First-principles data

formula	space group	system	theory	remark	result
InGaZnO<sub>4</sub>	P2/m	substitutional rhodium on the gallium site, Ga and Zn ordered in rows, charge -1, spin 1/2, about Cs symmetry, nucleus: In with 6 O at 2.15 to 2.23 Å, 3.63 Å from the atom with the most spin, mean of 2 alike	HSE06 hybrid DFT	the isotropic part lacks core polarization	A<sub>iso</sub>(¹¹⁵In) -4.92 MHz; axial component of the ¹¹⁵In hyperfine tensor, (A∥ − a<sub>iso</sub>)/2 0.29 MHz
HCOOH* → HCOO* + H* on EtCp-precovered Rh(111) (1.9 EtCp/nm²)	-	cell cross-section 1.57 nm^2	harmonic transition-state theory on RPBE//rev-vdW-DF2	any barrier to entering the layer is left out	log₁₀ of the reaction probability per gas-surface collision at 300 °C, without blocking by the layer -6.8
the gas-phase dissociative electron attachment e⁻ + Pt(OH)(acac) → Pt(OH) + acac⁻	-	acac: acetylacetonato	ωB97M-V//ωB97X-D3(BJ)	not checked against measurements	0 K thermochemical threshold energy 0.70 eV
α-quartz GeO<sub>2</sub>	P3<sub>1</sub>21	palladium interstitial, μ<sub>i</sub> = μ<sub>i</sub>(pure element) for every species	r2SCAN with HSE06 band edges	a lower state may be missing; not checked against measurements	defect formation energy at mid-gap 1.74 eV; stable charge state q at midgap E<sub>F</sub> 1 e